DFT results

At the HSE06 level, a vacancy on the C sublattice near the nitrided SiO₂/4H-SiC interface on the polar faces (3.8 Å into the 4H-SiC from interface 1, the Si face, (0001), of 4H-SiC against nitrided SiO2, at a site bonded to 4 Si) (remark: one site in one model; this method missed its lab check) shows an optical transition level for charge +2 → +1 above E_V of 4H-SiC of 1.88 eV, an E_relax after vertical transition (+2 → +1) of 0.43 eV, an optical transition level for charge +1 → +2 above E_V of 4H-SiC of 0.87 eV, an E_relax after vertical transition (+1 → +2) of 0.58 eV and an offset ΔQ of the potential energy minima in the configuration coordinate diagram, +2/+1 of 1.9 amu^½ Å.